{"formula": "Hf3NbC2N2", "sg": "R-3m", "xc": "r2SCAN", "average Bader volume of Hf [Å3]": 11.0, "average Bader volume of Nb [Å3]": 11.2, "average Bader volume of C [Å3]": 12.5, "average Bader volume of N [Å3]": 12.4}
{"formula": "tetragonal Ti2CoCu", "sg": "P4/mmm, #123", "xc": "r2SCAN", "remark": "metallic, and in good metals electrons carry most of the heat", "K/G": 2.22, "speed of sound (longitudinal) [km s⁻¹]": 6.07, "vt [km s⁻¹]": 3.22, "mean acoustic wave velocity [km s⁻¹]": 3.60, "Debye temperature (ΘD) [K]": 446, "minimum lattice contribution to the thermal conductivity [W/m-K]": 1.2}
{"formula": "Ba8Rh2F", "sg": "C2/m", "xc": "r²SCAN+rVV10", "number of electrons in occupied 5p states per Ba atom": 6.0, "barium 5p band centre (filled states only, Fermi level at zero) [eV]": -14.23, "number of electrons in occupied 4d states per Rh atom": 9.1, "rhodium 4d band centre (filled states only, Fermi level at zero) [eV]": -1.89, "number of electrons in occupied 2p states per F atom": 5.7, "fluorine 2p band centre (filled states only, Fermi level at zero) [eV]": -6.55}
{"formula": "hexagonal Ta4V3", "sg": "P6/mmm, #191", "xc": "r2SCAN", "total DOS at the Fermi energy calculated with SOC [per eV per atom]": 0.87, "E_coh (SOC) [eV atom⁻¹]": 6.33}